zirconium ditelluride (P-3m1, trigonal), under biaxial strain of +0.75% in the (0001) plane
functional: LDA
remark: without LO-TO splitting
highest zone-center phonon: 220 cm⁻¹